Computed values

formula; space group; theory; result
AuInAl; P4/nmm, No. 129; r²SCAN; states at Fermi level with spin-orbit coupling 0.28 per eV per atom
La4NiIr2; C2/m, No. 12; r²SCAN; "states at Fermi level with spin-orbit coupling 0.82 per eV per atom; cohesive energy with spin-orbit coupling 5.25 eV/atom"
PtAg4; C2/m; r²SCAN; states at Fermi level with spin-orbit coupling 0.33 per eV per atom
W2Co21B6; Fm-3m, No. 225; r²SCAN; "states at Fermi level with spin-orbit coupling 0.75 per eV per atom; cohesive energy with spin-orbit coupling 5.29 eV/atom"
LaBi2F11; Ibam; r²SCAN; states at Fermi level with spin-orbit coupling 0.08 per eV per atom
TlInS; P21/m, No. 11; r2SCAN+rVV10; states at Fermi level with spin-orbit coupling 0.015 per eV per atom
KAcAu2As2; P-3m1, No. 164; r2SCAN+rVV10; states at Fermi level with spin-orbit coupling 0.05 per eV per atom
YMg5Ir2; Immm, No. 71; r²SCAN; "states at Fermi level with spin-orbit coupling 0.34 per eV per atom; cohesive energy with spin-orbit coupling 3.55 eV/atom"
Sc4GaSnN2; P-6m2, No. 187; r²SCAN; states at Fermi level with spin-orbit coupling 0.43 per eV per atom
TlZrH2Cl8; C2/m, No. 12; r2SCAN+rVV10; states at Fermi level with spin-orbit coupling 0.13 per eV per atom
Hf2Zr7Rh2; C2/m, No. 12; r²SCAN; "states at Fermi level with spin-orbit coupling 1.20 per eV per atom; cohesive energy with spin-orbit coupling 5.84 eV/atom"
La6RhAu3; P21/c, No. 14; r²SCAN; states at Fermi level with spin-orbit coupling 0.97 per eV per atom
Zr6GaSn; Pm-3; r²SCAN; states at Fermi level with spin-orbit coupling 0.87 per eV per atom
TaVPt6; P4/mmm, No. 123; r²SCAN; "states at Fermi level with spin-orbit coupling 0.36 per eV per atom; cohesive energy with spin-orbit coupling 5.98 eV/atom"
ScHf2Zr; R3m, No. 160; r²SCAN; "states at Fermi level with spin-orbit coupling 1.27 per eV per atom; cohesive energy with spin-orbit coupling 5.36 eV/atom"
Tl2PbNiO6; C2, No. 5; r2SCAN+U; states at Fermi level with spin-orbit coupling 0.03 per eV per atom